Simulation summary

1. CuK5S3 (space group No. 189): B3LYP calculated smallest direct gap 2.067 eV
2. BiGe2S5Sb (space group No. 160), under uniaxial strain of +1.5% in the [1-100] direction: rev-vdW-DF2 volume 23.6 Å³ per atom